First-principles data

formula, space group, case, theory, result
zinc-blende Si0.5Ge0.5, -, "Cu dopant on a Si site, an ordered alloy, charge -2, spin 1/2, about Cs symmetry", PBEsol on HSE06 geometries, total spin-up minus spin-down population of the Cu atoms 0.17 electrons; total spin-up minus spin-down population of the Ge atoms 0.49 electrons; total spin-up minus spin-down population of the Si atoms 0.34 electrons
monoclinic ZrO2, P21/c, "Cu on Zr's site, charge -2, spin 1/2, about C1 symmetry", PBEsol on HSE06 geometries, total spin-up minus spin-down population of the Cu atoms 0.59 electrons; total spin-up minus spin-down population of the O atoms 0.38 electrons; total spin-up minus spin-down population of the Zr atoms 0.03 electrons